{"compound": "reactant complex (RC) for Si(CH3)3(OCH3) + Si(OH)(OSiH3)3 → Si(OH)(CH3)3 + Si(OCH3)(OSiH3)3 in the gas phase", "system": "singlet; second reactant: a molecular model of a lone silanol; surface modeled: silica", "method": "ωB97M-V//ωB97X-D3(BJ)", "remark": "not checked against measurements", "ΔH_298 with respect to the isolated reactants [kJ mol⁻¹]": -41.8}
{"compound": "the gas-phase dissociative ionization e⁻ + HfHCl2 → HfCl2 + H⁺ + 2 e⁻", "method": "CCSD(T)//ωB97X-D3(BJ)", "remark": "not checked against measurements; spin-contaminated", "thermochemical onset at 0 K [eV]": 16.56}
{"compound": "H-covered Si(001)-2×1, strained by −1.5% in its plane", "system": "reaction SiCl2(g) + H* → SiHCl2* (insertion in a surface bond) at a surface Si atom, 2.29 nm² cell", "method": "transition-state theory on ωB97M-V//r2SCAN+rVV10", "remark": "not checked against measurements", "log10(k/s⁻¹) from the adsorbed state at 800 °C": 8.9, "log10(k/s⁻¹) from the adsorbed state at 1000 °C": 9.4}
{"compound": "SiCl3N(C(CH3)(NCH3))(CH3)(a) fragmentation to SiCl2N(C(CH3)(NCH3))(CH3)(a) + Cl(a) on (111)-oriented NiSi2 with a terminating layer of Si", "method": "harmonic transition-state theory on optB88-vdW//rev-vdW-DF2", "remark": "the same calculation in rev-vdW-DF2 missed its lab check on barriers; a lower, chelated state may have been missed; the saddle is mainly another motion than the bond's breaking", "log10 kf(200 °C) in s⁻¹": 9.3, "log10 kf(300 °C) in s⁻¹": 9.8, "log10 kf(400 °C) in s⁻¹": 10.2}
{"compound": "Sc at an Al site of the [1-10] Σ3 (112) symmetric tilt grain boundary in ordered L1_2 Al3Sc", "system": "substituting for Al on the boundary plane, one antisite atom per 1.64 nm²", "method": "DFT-r2SCAN", "remark": "not checked against measurements", "segregation energy from substitutional solution in the Al3Sc bulk (negative when the solute is bound) [eV]": -1.89}
{"compound": "monoclinic HfO2", "system": "Be-for-Hf substitution (Be_Hf), Be relaxed into a vacancy–Be_i-like complex with q = -2, phonon–electron scattering omitted, directional avg.", "method": "r2SCAN + T-matrix and Boltzmann transport", "remark": "this method missed its lab check on dopants that give free carriers; the defect's scattering is probably a little low; the host's anharmonic force constants fit less well than usual", "threshold defect concentration (10% decrease in lattice thermal conductivity κ_lat, 300 K) [cm^-3]": 3.1e+19, "threshold defect concentration (50% decrease in lattice thermal conductivity κ_lat, 300 K) [cm^-3]": 4.2e+20}
{"compound": "amorphous SiO2 surface with an OH density of 4.1 nm⁻²", "system": "(cyclopentadienyl)trimethoxohafnium adsorbed on a full inhibitor layer of bis(dimethylamino)dimethylsilane (bound by SiMe2(NMe2)2 + H* → SiC4H12N* + C2H7N; 2.1 per nm²), 1.45 nm² supercell", "method": "transition-state theory on rev-vdW-DF2//r2SCAN+rVV10", "remark": "not checked against measurements; one patch of a glass that a learned potential made; the slab has a lower form; with estimated vibrations", "common logarithm of k_des in s⁻¹ for the molecularly adsorbed species leaving intact at 150 °C": 12.4}
{"compound": "dissociation of adsorbed Al(N(CH3)3) into Al* and N(CH3)3* on Ni(111)", "method": "rev-vdW-DF2", "breaking Al-N bond distance at the TS [Å]": 3.50, "TS imaginary mode frequency with a frozen slab (absolute value) [cm^-1]": 41, "net Bader charge on the adsorbate in the activated complex [e]": 1.01, "E_ZPE(TS) − E_ZPE(IS) [eV]": -0.08}
{"compound": "gas-phase reaction AlCl(OiPr)2 → Al(OiPr)2 + Cl", "method": "a collision-limit estimate on CCSD(T)//PBE0-D3(BJ)", "remark": "not checked against measurements", "upper-bound log10 k(p→∞) at 200 °C, with k in s⁻¹": -37.2, "upper-bound log10 k(p→∞) at 300 °C, with k in s⁻¹": -27.7, "upper-bound log10 k(p→∞) at 400 °C, with k in s⁻¹": -21.0}
{"compound": "a 3-atom Ru cluster on bare GaAs(110)", "system": "lowest form found, including any reaction with the surface", "method": "r2SCAN+rVV10", "remark": "this method missed its lab check; an atom lies within the surface; it reacts with the surface, and a lower structure may well be missing", "Eb = [n E_adatom/slab − E_cluster/slab − (n − 1) E_slab]/n [eV]": 1.08, "ΔE per atom relative to bulk metal [eV]": 1.40, "binding energy per atom relative to free atoms (positive = bound) [eV]": 5.27}
{"compound": "amorphous In-Ga-Zn oxide (In:Ga:Zn = 10:1:1)", "system": "In atom (bonded to 7 O; to 6 O without the defect; 3.84 Å from the defect) at an O vacancy holding one H (charge +1; as H on metal; the missing O was bonded to 3 In; nearest metals In at 2.1 Å, In at 2.2 Å, In at 2.3 Å, In at 3.5 Å and In at 3.8 Å)", "method": "HSE06 on r2SCAN geometries", "remark": "such values missed their lab check, which had only other elements; a learned potential made the glass; the sign means little, as η is near 1", "indium-115 quadrupolar coupling C_Q [MHz]": 141}
{"compound": "cubic W", "space_group": "Im-3m", "system": "tensile axis ∥ [111], all other σij = 0", "method": "DFT-PBEsol", "remark": "not checked against measurements", "engineering strain corresponding to the ideal tensile strength [%]": 25}
{"compound": "Dy2O3", "space_group": "Ia-3", "system": "interstitial Si", "method": "r2SCAN with HSE06 band edges", "remark": "a further charge may be stable; a lower state may be missing", "maximum stable charge state, q_max [e]": 4, "q_min (lowest stable charge state) [e]": 0.00}
{"compound": "phi-AgIn2", "space_group": "I4/mcm", "system": "grain-boundary-free, perfectly rough surfaces (p = 0), orientationally averaged", "method": "RPBE + a Boltzmann size-effect model", "remark": "not checked against measurements; its bulk resistivity comes from a calculation that missed its lab check", "thin-film resistivity at 295 K and 5 nm thickness [μΩ·cm]": 26.3, "thin-film resistivity at 295 K and 10 nm thickness [μΩ·cm]": 21.2, "thin-film resistivity at 295 K and 20 nm thickness [μΩ·cm]": 18.5, "thin-film resistivity at 295 K and 50 nm thickness [μΩ·cm]": 17.0}
{"compound": "amorphous Si3N4 surface with 4.3 NH2 and 4.3 NH groups per nm²", "system": "surface N atom (bonded to 2 H and Si, and to Al of the adsorbate; 0.9 Å below the adsorbate-free surface's top heavy atom) beside intact adsorbed AlMe2(OiPr), surface concentration Γ = 0.86 nm⁻²", "method": "r2SCAN+rVV10", "remark": "one small patch, and a learned potential made the glass; the surface is metastable, as it has a lower form", "nitrogen–hydrogen bond length [Å]": 1.02, "nitrogen–silicon bond length [Å]": 1.82, "r(N_surf–Al_ads) [Å]": 2.02}
{"compound": "a 4-atom Ni cluster on bare TiN(111), ending in Ti", "system": "lowest form found, unreacted with the surface", "method": "r2SCAN+rVV10", "remark": "this method missed its lab check; the slab's magnetism may be an artefact", "ΔE per atom relative to bulk metal [eV]": 0.10, "binding energy per atom relative to free atoms (positive = bound) [eV]": 4.75, "splitting energy into 2-atom + 2-atom adsorbed clusters [eV]": 0.55}
{"compound": "β-Ga2O3", "space_group": "C2/m", "system": "Si–vacancy defect pair (Si_Ga–Va_Ga), charge -2, on the Ga site with 4 O at 1.84 to 1.87 Å, atom: O with 3 Ga at 1.89 to 1.94 Å, 2.0 Å from the defect", "method": "DFT-r2SCAN", "ground-state Bader charge of O [e]": -1.27, "change in O Bader charge relative to the perfect crystal [e]": 0.04}
{"compound": "O-site N in amorphous In-Ga mixed oxide ([In]:[Ga] = 1:1)", "system": "charge +1, as N bonded to an O, with O bonded to Ga at 1.96 Å, In at 2.14 Å, and N bonded to In at 2.16 Å, In at 2.19 Å, In at 2.22 Å", "method": "DFT-r2SCAN", "remark": "a learned potential made the glass", "length of the O–N bond [Å]": 1.487, "highest harmonic wavenumber of the defect with the host atoms frozen [cm^-1]": 826, "net Bader charge of that oxygen atom [e]": -0.88, "net Bader charge of that nitrogen atom [e]": -0.84}
{"compound": "Nb-for-Ti substitution at the (110) 180° domain wall of tetragonal PbTiO3", "system": "epitaxially strained to SrTiO3 (a and b fixed), charge state q = +1, defect at fractional coordinates (0.5, 0.5, 0.5) of the non-polar parent cell, one defect per 91 Å² of wall", "method": "PBEsol on r2SCAN+rVV10 geometries", "remark": "not checked against measurements; uncorrected for its images' field, which can attract the wall", "defect–domain-wall binding energy (positive = attractive) [eV]": 0.054, "magnitude of ΔE between the domains on either side of the wall [eV]": 0.000}
{"compound": "[Zn(H2PO2)(H2O)5]+ in water", "system": "octahedral, singlet, ligand bound by 1 O; ligand, in any protonation state: hypophosphite", "method": "ωB97M-V/SMD//B3LYP-D4 with no outer waters", "ε_HOMO [eV]": -10.393, "lowest unoccupied MO energy (orbital may be spatially diffuse) [eV]": 0.421, "continuum-model energy of solvation [kJ mol⁻¹]": -355.6, "μ (center-of-mass origin) [D]": 14.60}
{"compound": "CH3CH(CH3)NCCH2 on the Si-terminated (111) surface of CoSi2", "method": "r2SCAN+rVV10//rev-vdW-DF2", "remark": "the same calculation in rev-vdW-DF2 missed its lab check on binding energies", "harmonic free energy of adsorption at 10 Pa and 200 °C [eV]": -1.31, "harmonic free energy of adsorption at 10 Pa and 300 °C [eV]": -1.00, "harmonic free energy of adsorption at 10 Pa and 400 °C [eV]": -0.70}
{"compound": "O-site N dopant in a-InGaZnO4", "system": "O site, d(O–Ga) = 1.88, 1.96 Å, d(O–Zn) = 2.08 Å and d(O–In) = 2.28 Å in the defect-free cell", "method": "DD-PBE0", "remark": "a learned potential made the glass; not checked against measurements, and a related check on crystals missed; a single hole may be bound too weakly; one site in one model", "defect correlation energy U_eff [eV]": -0.78}
{"compound": "reaction Rh(hfac)(CO)2(g) + 11/2 H2(g) → Rh(s) + CF3CHO(g) + 3 CO(g) + 2 CH4(g) + 3 HF(g)", "system": "hfac: hexafluoroacetylacetonate", "method": "optB88-vdW//rev-vdW-DF2", "remark": "this method missed its lab check, putting depositions too far uphill", "ΔEel for the reaction [eV]": -1.01, "free energy change of the reaction at 200 °C, 1 bar of each gas [eV]": -2.93, "free energy change of the reaction at 300 °C, 1 bar of each gas [eV]": -3.44, "free energy change of the reaction at 400 °C, 1 bar of each gas [eV]": -3.93}
{"compound": "pristine Ru(0001)", "system": "reaction Hf(OtBu)4 → Hf(OtBu)3* + OtBu* (Hf(OtBu)4 = tetrakis(tert-butoxo)hafnium) at a full inhibitor layer of butylphosphonic acid (bound by BuPO3H2 → PC4H10O3* + ½ H2; 5.7 per nm²), 1.57 nm² supercell", "method": "rev-vdW-DF2//r2SCAN+rVV10", "remark": "not checked against measurements; a surface atom is drawn up, over an unknown barrier; from a constrained structure, not a true saddle; the reference layer relaxed to a lower form", "apparent barrier (transition state vs. separated reactants) [eV]": 6.62, "surface reaction barrier starting from the adsorbed state [eV]": 7.28, "inhibitor-induced shift in transition-state energy (inhibited minus uninhibited surface, each at its best site) [eV]": 8.28}